Computed values

Compound  Symmetry  Method  Lowest optical phonon at the zone centre (negative if imaginary) [cm⁻¹]
MgCd3S2Se2  R3m  DFT-PBEsol  28.85